initially bare rutile SnO2(110), after adsorbing 6.2 H per nm², 1.29 nm² cell
functional: HSE06//r2SCAN+rVV10
remark: a rebuilt layer, which a real surface needn't reach; electrons probably enter the slab's conduction band, so it's sensitive to the cell and method; sensitive to the slab's thickness
modification-induced vacuum level shift, measured against the potential deep inside the slab: -2.17 eV

hydroxylated MgO(111) (13.1 bridging OH/nm²) after OH → Cl exchange at 9.8 sites per nm², 0.92 nm² slab cell
functional: HSE06//r2SCAN+rVV10
remark: a rebuilt layer, which a real surface needn't reach
modification-induced vacuum level shift, measured against the potential deep inside the slab: 3.39 eV

pristine hexagonal-phase La2O3(0001) slab after HF adsorption at 7.5 per nm², 1.20 nm² slab cell
functional: HSE06//r2SCAN+rVV10
remark: a rebuilt layer, which a real surface needn't reach
modification-induced vacuum level shift, measured against the potential deep inside the slab: -2.20 eV

otherwise clean, siloxane-terminated (0001) surface of α-quartz SiO2 at an adsorbed HF coverage of 4.9 nm⁻², 1.44 nm² slab cell
functional: RPBE//r2SCAN+rVV10
remark: a rebuilt layer, which a real surface needn't reach
modification-induced vacuum level shift, measured against the potential deep inside the slab: 0.01 eV

germanium (100)-(2×1) with a single hydrogen on each dimer atom, after 6.3 H per nm² are replaced by bromine, 1.28 nm² slab cell
functional: RPBE//r2SCAN+rVV10
remark: r2SCAN+rVV10 missed its lab check on level shifts
modification-induced vacuum level shift, measured against the potential deep inside the slab: 1.13 eV

restructured clean m-ZrO2(001) after adsorption of 2.8 HBr molecules per nm², 1.07 nm² slab cell
functional: r2SCAN+rVV10
remark: a rebuilt layer, which a real surface needn't reach
modification-induced vacuum level shift, measured against the potential deep inside the slab: 0.12 eV

SrO-terminated tetragonal SrTiO3(001), initially bare, with 5.0 O per nm² each replaced by 2 Br, 1.21 nm² slab cell
functional: r2SCAN+rVV10
remark: a rebuilt layer, which a real surface needn't reach
modification-induced vacuum level shift, measured against the potential deep inside the slab: 2.27 eV

GaN(10-10) terminated by one OH per top Ga and one H per top N, after OH→F substitution of 1.0 per nm², 0.99 nm² slab cell
functional: RPBE//r2SCAN+rVV10
modification-induced vacuum level shift, measured against the potential deep inside the slab: 0.21 eV

initially bare Cu2O(111), after adsorbing 2.4 HBr per nm², 1.24 nm² cell
functional: RPBE//r2SCAN+rVV10
remark: a rebuilt layer, which a real surface needn't reach
modification-induced vacuum level shift, measured against the potential deep inside the slab: 0.42 eV

HCl-covered Si(111):H (one H atop each top-layer Si atom, 1.7 adsorbed HCl per nm²), 1.15 nm² slab cell
functional: HSE06//r2SCAN+rVV10
remark: a rebuilt layer, which a real surface needn't reach; r2SCAN+rVV10 missed its lab check on level shifts
modification-induced vacuum level shift, measured against the potential deep inside the slab: 0.30 eV

fluorinated bixbyite Y2O3(111), with 3.1 bridging F per nm², after adsorbing 2.1 HF per nm², 1.94 nm² cell
functional: rev-vdW-DF2//r2SCAN+rVV10
modification-induced vacuum level shift, measured against the potential deep inside the slab: -0.69 eV